- orthorhombic CaMg14FeO16 (Pmmm): r²SCAN+U cell volume per atom 9.7 Å3/atom